- alpha-aluminum(III) oxide (R-3c, no. 167), Sb substituting for Al (SbAl), charge +1, spin 1/2, about C3 symmetry, nucleus: Al with 6 O at 1.81 to 1.98 Å, 2.93 Å from the atom with the most spin, mean of 3 alike: PBEsol on HSE06 geometries (remark: this charge is never the stable one; the isotropic part lacks core polarization) a_iso(²⁷Al) -3.48 MHz, ²⁷Al anisotropic hyperfine constant b (A∥ = a + 2b) 0.35 MHz
- wurtzite AlN (P63mc), P on Al's site, charge -3, spin 1/2, about C1 symmetry, nucleus: Al with 4 N at 1.86 to 1.92 Å and 1 P at 2.55 Å, 2.55 Å from the atom with the most spin: HSE06 (remark: this charge is never the stable one; rough, as it's sensitive to the k-mesh; the isotropic part lacks core polarization) a_iso(²⁷Al) -7.50 MHz, ²⁷Al anisotropic hyperfine constant b (A∥ = a + 2b) 1.20 MHz